At the DD-PBE0 on HSE06 geometries level, a Mg_Si-C_i pair in 4H-silicon carbide (4H polytype, charge -1, spin 1/2, on the quasi-cubic site of Si, about Cs symmetry, nucleus: C with 1 C at 1.27 Å, 2 Si at 1.79 to 1.95 Å and 1 Mg at 2.22 Å, part of the defect and with the most spin, mean of 2 alike) shows an isotropic ¹³C hyperfine coupling a of 82.1 MHz, an axial ¹³C hyperfine coupling b (A∥ = a + 2b) of 27.0 MHz and a net spin on the atom (in its Voronoi cell) of 0.274 electrons.

According to rev-vdW-DF2, the reaction Ru(EtCp)(dmpd)* → Ru(dmpd)* + (EtCp)* on Ru(10-15) precovered with 1.2 dmpd per nm² (1.69 nm² cell, dmpd: 2,4-dimethylpentadienyl) (remark: this method missed its lab check on clean surfaces' barriers; the barrier may be far too high, as the path may not begin at the reactant's lowest pose) has an activation barrier from the adsorbed reactant of 0.55 eV and an energy of the transition state relative to the gas-phase reactant of -1.62 eV.

At the TASK on r2SCAN geometries level, P6_3mc ZnO with a substitutional Pb_Zn concentration of 5.9×10²⁰ cm⁻³ (1.39% of Zn sites) (periodic array of neutral dopants, at the undoped r2SCAN lattice, no spin-orbit coupling) (remark: not checked against measurements) shows a shift of the valence band edge on doping (aligned at the host's cores) of 0.007 eV, a spectral weight kept by the valence band edge of 97 %, a share of the valence band edge on Pb of 0.0 %, a shift of the conduction band edge on doping (aligned at the host's cores) of 0.209 eV, a spectral weight kept by the conduction band edge of 83 % and a share of the conduction band edge on Pb of 4.3 %.

According to harmonic transition-state theory on optB88-vdW//rev-vdW-DF2, the reaction Hf(NH3)CpCl3* → Hf(NH3)CpCl2* + Cl* on Hf/N-terminated HfN(100) (remark: the same calculation in rev-vdW-DF2 missed its lab check on barriers; an adsorbate's ring lies on the surface, and has nearly left its metal) has a log10 of the forward rate constant in s⁻¹ (200 °C) of 6.0, a log10 of the forward rate constant in s⁻¹ (300 °C) of 7.1 and a log10 of the forward rate constant in s⁻¹ (400 °C) of 7.8.